Simulation summary

Within DFT (PBE), monoclinic Sc$_5$InN$_6$ in C2/m is found to have a smallest interatomic separation of 2.206 Å.
monoclinic Mg$_2$ZnO$_3$ in C2/m was studied in DFT (PBE), where its smallest interatomic separation equals 2.112 Å.
Within DFT (PBE), monoclinic HfZrO$_4$ in P2$_1$/m is found to have a smallest interatomic separation of 2.070 Å.
Within DFT-LDA, a (110)-oriented cubic K$_3$Sb surface (11.6-Å-thick slab) (remark: doubtful: the cells may differ in a second way, such as a distortion that only some of them made, so their differences needn't come from the stated change) is found to have a smallest interatomic separation of 3.361 Å.
Within DFT (PBEsol), monoclinic MgZn$_5$O$_6$ in C2 is found to have a smallest interatomic separation of 1.966 Å.
monoclinic W$_3$Mo$_2$ in C2/m was studied in DFT (r2SCAN), where its smallest interatomic separation equals 2.739 Å.
Within DFT (PBE), In3GaSb4 in Cm is found to have a smallest interatomic separation of 2.701 Å.
NiAl in C2/m was studied in DFT (r2SCAN), where its smallest interatomic separation equals 2.429 Å.
Within DFT (r2SCAN), natroxalate (NaCO2) is found to have a smallest interatomic separation of 1.260 Å.
Within DFT-LDA, thortveitite-type In$_2$Si$_2$O$_7$ is found to have a smallest interatomic separation of 1.608 Å.
Within DFT (r2SCAN), monoclinic Ga$_2$O$_3$ is found to have a smallest interatomic separation of 1.839 Å.
Within DFT (PBEsol), monoclinic Hg$_4$S$_2$SeTe in Cm is found to have a smallest interatomic separation of 2.525 Å.
monoclinic InGa$_2$AlP$_4$ in Cm was studied in DFT (PBEsol), where its smallest interatomic separation equals 2.340 Å.
WMo2Ni2 in C2/m was studied in DFT (PBE), where its smallest interatomic separation equals 2.597 Å.
monoclinic ZrNb in P2$_1$/m was studied in DFT (PBEsol), where its smallest interatomic separation equals 2.742 Å.
Within DFT (PBEsol), monoclinic Ti$_5$C$_2$N$_3$ in C2/m is found to have a smallest interatomic separation of 2.098 Å.